Calculated properties

Task: estimate the r²SCAN result for tetragonal BaAl4Sb2O12 (#87).
Answer: position of the strongest infrared absorption band 512 cm⁻¹, intensity of the strongest IR band 4060 km/mol, total intensity of the IR-active modes 13989 km/mol and ωLO,max 844 cm⁻¹

Q: What does PBEsol+U give for orthorhombic AgF2 (#64)?
A: The position of the strongest infrared absorption band is 424 cm⁻¹, the intensity of the strongest IR band is 307 km/mol, the total intensity of the IR-active modes is 726 km/mol and the ωLO,max is 498 cm⁻¹.

Q: What does r2SCAN+rVV10 and r2SCAN give for ThSe3 (P21/m)?
A: The position of the strongest infrared absorption band is 144 cm⁻¹, the intensity of the strongest IR band is 280 km/mol, the total intensity of the IR-active modes is 561 km/mol and the ωLO,max is 287 cm⁻¹.

Task: estimate the r2SCAN+rVV10 and r2SCAN result for orthorhombic GeAsSe (#52).
Answer: position of the strongest infrared absorption band 247 cm⁻¹, intensity of the strongest IR band 80.7 km/mol, total intensity of the IR-active modes 286 km/mol and ωLO,max 323 cm⁻¹

Q: What does r²SCAN give for Ca3B2S6 (C2/c)?
A: The position of the strongest infrared absorption band is 875 cm⁻¹, the intensity of the strongest IR band is 980 km/mol, the total intensity of the IR-active modes is 5019 km/mol and the ωLO,max is 904 cm⁻¹.

Task: estimate the r²SCAN result for Zr7O11N2 (P1).
Answer: position of the strongest infrared absorption band 400 cm⁻¹, intensity of the strongest IR band 1653 km/mol, total intensity of the IR-active modes 27702 km/mol and ωLO,max 784 cm⁻¹

Task: estimate the r2SCAN+rVV10 and HSE06 result for tetragonal C8H8Br2CoN4 (#98).
Answer: position of the strongest infrared absorption band 1418 cm⁻¹, intensity of the strongest IR band 503 km/mol, total intensity of the IR-active modes 2086 km/mol and ωLO,max 3219 cm⁻¹

Task: estimate the r²SCAN result for rhombohedral BiZn2SbO6 (#146).
Answer: position of the strongest infrared absorption band 416 cm⁻¹, intensity of the strongest IR band 3247 km/mol, total intensity of the IR-active modes 8147 km/mol and ωLO,max 683 cm⁻¹

Task: estimate the r2SCAN+U and HSE06 result for triclinic KMnPO4 (#2).
Answer: position of the strongest infrared absorption band 1013 cm⁻¹, intensity of the strongest IR band 778 km/mol, total intensity of the IR-active modes 3722 km/mol and ωLO,max 1124 cm⁻¹

Q: What does r²SCAN give for Li6ZnO4 (P42/nmc)?
A: The position of the strongest infrared absorption band is 462 cm⁻¹, the intensity of the strongest IR band is 1455 km/mol, the total intensity of the IR-active modes is 4989 km/mol and the ωLO,max is 741 cm⁻¹.

Q: What does r2SCAN+rVV10 and r2SCAN give for K2Pd3Se4 (Fddd)?
A: The position of the strongest infrared absorption band is 87 cm⁻¹, the intensity of the strongest IR band is 118 km/mol, the total intensity of the IR-active modes is 515 km/mol and the ωLO,max is 255 cm⁻¹.

Q: What does r2SCAN+U and HSE06 give for cubic Eu2FeH6 (#225)?
A: The position of the strongest infrared absorption band is 1473 cm⁻¹, the intensity of the strongest IR band is 3456 km/mol, the total intensity of the IR-active modes is 5705 km/mol and the ωLO,max is 1517 cm⁻¹.

Q: What does r²SCAN give for tetragonal NaLi3(NH2)4 (#82)?
A: The position of the strongest infrared absorption band is 381 cm⁻¹, the intensity of the strongest IR band is 1775 km/mol, the total intensity of the IR-active modes is 3603 km/mol and the ωLO,max is 3486 cm⁻¹.

Q: What does r²SCAN give for monoclinic Cu2ZrSn2S5 (#12)?
A: The position of the strongest infrared absorption band is 175 cm⁻¹, the intensity of the strongest IR band is 1533 km/mol, the total intensity of the IR-active modes is 7895 km/mol and the ωLO,max is 321 cm⁻¹.

Q: What does r2SCAN and HSE06 give for orthorhombic BaRu2Xe5F22 (#69)?
A: The position of the strongest infrared absorption band is 656 cm⁻¹, the intensity of the strongest IR band is 997 km/mol, the total intensity of the IR-active modes is 6965 km/mol and the ωLO,max is 691 cm⁻¹.

Task: estimate the r²SCAN result for monoclinic SrCdB2O5 (#15).
Answer: position of the strongest infrared absorption band 1112 cm⁻¹, intensity of the strongest IR band 1876 km/mol, total intensity of the IR-active modes 6765 km/mol and ωLO,max 1441 cm⁻¹

Q: What does r2SCAN+rVV10 and r2SCAN give for monoclinic Sb4Se3S3 (#11)?
A: The position of the strongest infrared absorption band is 94 cm⁻¹, the intensity of the strongest IR band is 1945 km/mol, the total intensity of the IR-active modes is 6425 km/mol and the ωLO,max is 328 cm⁻¹.

Q: What does r2SCAN and PBEsol give for rhombohedral LiGdSe2 (#166)?
A: The position of the strongest infrared absorption band is 144 cm⁻¹, the intensity of the strongest IR band is 927 km/mol, the total intensity of the IR-active modes is 1619 km/mol and the ωLO,max is 297 cm⁻¹.

Q: What does r²SCAN give for rhombohedral Cu3NbSeS3 (#160)?
A: The position of the strongest infrared absorption band is 428 cm⁻¹, the intensity of the strongest IR band is 342 km/mol, the total intensity of the IR-active modes is 459 km/mol and the ωLO,max is 437 cm⁻¹.

Task: estimate the r²SCAN result for monoclinic K4P2S6·4H2O (#14).
Answer: position of the strongest infrared absorption band 3491 cm⁻¹, intensity of the strongest IR band 4774 km/mol, total intensity of the IR-active modes 16482 km/mol and ωLO,max 3610 cm⁻¹

Q: What does r2SCAN+U and HSE06 give for monoclinic Sr3TiV2O9 (#5)?
A: The position of the strongest infrared absorption band is 256 cm⁻¹, the intensity of the strongest IR band is 5570 km/mol, the total intensity of the IR-active modes is 29054 km/mol and the ωLO,max is 826 cm⁻¹.

Task: estimate the r²SCAN result for rhombohedral In4SnS8 (#160).
Answer: position of the strongest infrared absorption band 208 cm⁻¹, intensity of the strongest IR band 2306 km/mol, total intensity of the IR-active modes 5209 km/mol and ωLO,max 353 cm⁻¹

Q: What does r2SCAN and HSE06 give for rhombohedral Ba2EuTaO6 (#148)?
A: The position of the strongest infrared absorption band is 503 cm⁻¹, the intensity of the strongest IR band is 2971 km/mol, the total intensity of the IR-active modes is 12233 km/mol and the ωLO,max is 690 cm⁻¹.

Q: What does r2SCAN+U and HSE06 give for orthorhombic Ba2FeF6 (#64)?
A: The position of the strongest infrared absorption band is 277 cm⁻¹, the intensity of the strongest IR band is 292 km/mol, the total intensity of the IR-active modes is 2011 km/mol and the ωLO,max is 528 cm⁻¹.

Task: estimate the r2SCAN+rVV10 and r2SCAN result for InSb3F18 (P-3c1).
Answer: position of the strongest infrared absorption band 520 cm⁻¹, intensity of the strongest IR band 699 km/mol, total intensity of the IR-active modes 4175 km/mol and ωLO,max 727 cm⁻¹

Task: estimate the r²SCAN result for Sr2CaO3 (Fddd).
Answer: position of the strongest infrared absorption band 217 cm⁻¹, intensity of the strongest IR band 1067 km/mol, total intensity of the IR-active modes 3920 km/mol and ωLO,max 507 cm⁻¹

Q: What does r2SCAN+rVV10 and PBEsol+U give for Ba3AgUS6 (R-3c)?
A: The position of the strongest infrared absorption band is 299 cm⁻¹, the intensity of the strongest IR band is 978 km/mol, the total intensity of the IR-active modes is 4290 km/mol and the ωLO,max is 332 cm⁻¹.

Task: estimate the r2SCAN+rVV10 and r2SCAN result for trigonal BaMg2Sb2 (#164).
Answer: position of the strongest infrared absorption band 212 cm⁻¹, intensity of the strongest IR band 785 km/mol, total intensity of the IR-active modes 1332 km/mol and ωLO,max 265 cm⁻¹

Task: estimate the r2SCAN+U and HSE06 result for rhombohedral MgNiGa4O8 (#160).
Answer: position of the strongest infrared absorption band 377 cm⁻¹, intensity of the strongest IR band 3271 km/mol, total intensity of the IR-active modes 8531 km/mol and ωLO,max 720 cm⁻¹

Task: estimate the r²SCAN result for triclinic BaGa2GeS6 (#1).
Answer: position of the strongest infrared absorption band 316 cm⁻¹, intensity of the strongest IR band 363 km/mol, total intensity of the IR-active modes 3081 km/mol and ωLO,max 419 cm⁻¹

Q: What does r2SCAN+U and HSE06 give for monoclinic PbNi3(P2O7)2 (#14)?
A: The position of the strongest infrared absorption band is 983 cm⁻¹, the intensity of the strongest IR band is 1875 km/mol, the total intensity of the IR-active modes is 15815 km/mol and the ωLO,max is 1223 cm⁻¹.

Q: What does r²SCAN give for tetragonal CaAg2V4O12 (#125)?
A: The position of the strongest infrared absorption band is 763 cm⁻¹, the intensity of the strongest IR band is 9183 km/mol, the total intensity of the IR-active modes is 16572 km/mol and the ωLO,max is 963 cm⁻¹.